According to HSE06, Sc6Cu5Zn(010) in Cmmm, orthorhombic (film thickness 6.8 Å) (remark: doubtful) has a N(E) within ~0.2 eV of E_F of 0.599 states/eV per atom.